Computed values

amorphous-phase Ga2O3, metal with the most spin at interstitial H (charge 0; with one electron trapped on metals)
functional: LAK on r2SCAN geometries
remark: not checked against measurements; a learned potential made the glass; the isotropic part lacks core polarization; such forms are almost never the stable ones; some sites may ionize in a larger cell
isotropic ⁶⁹Ga hyperfine coupling (mean over 4 sites where that is Ga): 2837 MHz
isotropic ⁶⁹Ga hyperfine coupling (lowest of 4 sites where that is Ga): 2463 MHz
isotropic ⁶⁹Ga hyperfine coupling (highest of 4 sites where that is Ga): 3368 MHz
scatter (1σ) of the isotropic ⁶⁹Ga hyperfine coupling (over 4 sites where that is Ga): 399 MHz

a-InGaZnO4 at a low density of 5.53 g/cm³, Ga atom (neighbours O at 1.85, 1.87, 1.87 and 1.88 Å; nearest metal In at 2.93 Å; 3.9 Å from the defect) at an O vacancy holding two H (charge +1; as two H on metals; the missing O was bonded to 1 Ga and 2 Zn; nearest metals Zn at 1.8 Å, Ga at 2.2 Å, Zn at 2.5 Å, Zn at 3.3 Å and Ga at 3.7 Å)
functional: HSE06 on r2SCAN geometries
remark: a learned potential made the glass; the structure isn't a minimum in HSE06; this method's Ga and In couplings were 30 to 70% too small in two measured radicals; the isotropic part lacks core polarization; this form is never the stable one in HSE06
isotropic ⁶⁹Ga hyperfine coupling: -27.0 MHz
principal ⁶⁹Ga hyperfine value (smallest in size): -25.3 MHz
principal ⁶⁹Ga hyperfine value (middle in size): -27.6 MHz
principal ⁶⁹Ga hyperfine value (largest in size): -28.0 MHz

amorphous Ga-Zn oxide (Ga:Zn = 1:1), Ga atom (neighbours O at 1.81, 1.81, 1.85 and 1.91 Å; nearest metal Ga at 2.96 Å; 4.61 Å from the defect) at an O vacancy (charge +1; the missing O was bonded to 1 Ga and 2 Zn; nearest metals Ga at 1.6 Å, Zn at 1.6 Å, Zn at 2.5 Å, Ga at 3.3 Å and Ga at 3.3 Å)
functional: r2SCAN
remark: not checked against measurements; a learned potential made the glass; this method's Ga and In couplings were 30 to 70% too small in two measured radicals; the isotropic part lacks core polarization; this form is never the stable one in HSE06
isotropic ⁶⁹Ga hyperfine coupling: 53.8 MHz
principal ⁶⁹Ga hyperfine value (smallest in size): 49.5 MHz
principal ⁶⁹Ga hyperfine value (middle in size): 49.9 MHz
principal ⁶⁹Ga hyperfine value (largest in size): 62.0 MHz

a-Ga-Zn-O (cation ratio Ga:Zn = 5:1), Ga atom (neighbours O at 1.83, 1.83, 1.89 and 1.92 Å; nearest metal Zn at 2.85 Å; 4.58 Å from the defect) at an O vacancy holding one H (charge 0; as H on metal; the missing O was bonded to 3 Ga; nearest metals Ga at 1.3 Å, Ga at 1.7 Å, Ga at 2.8 Å, Ga at 3.3 Å and Ga at 3.5 Å)
functional: HSE06 on r2SCAN geometries
remark: not checked against measurements; a learned potential made the glass; this method's Ga and In couplings were 30 to 70% too small in two measured radicals; the isotropic part lacks core polarization; this form is never the stable one in HSE06
isotropic ⁶⁹Ga hyperfine coupling: 69.7 MHz
principal ⁶⁹Ga hyperfine value (smallest in size): 65.7 MHz
principal ⁶⁹Ga hyperfine value (middle in size): 66.1 MHz
principal ⁶⁹Ga hyperfine value (largest in size): 77.2 MHz